Simulation summary

Task: estimate the HSE06 hybrid DFT result for Ir on Hf's site in HfO2 [Pca21] (remark: spin-orbit coupling matters here, and is left out; less sure for a partly filled d or f shell; the host's gap may be too narrow).
Answer: ε(+/2+) − E_v 0.99 eV, E_c − ε(+/2+) 5.08 eV, ε(0/+) − E_v 1.72 eV, E_c − ε(0/+) 4.36 eV, ε(-/0) − E_v 2.67 eV and E_c − ε(-/0) 3.41 eV

Q: What does DD-RSH-CAM give for copper incorporated on the aluminum sublattice (CuAl) in In3AlAs4 [P-43m] (alloy with ordered site occupancies) (remark: spin-orbit coupling matters here, and is left out; may be too deep; less sure for a partly filled d or f shell; this method missed its lab check)?
A: The ε(-/0) − E_v is 0.04 eV and the E_c − ε(-/0) is 1.11 eV.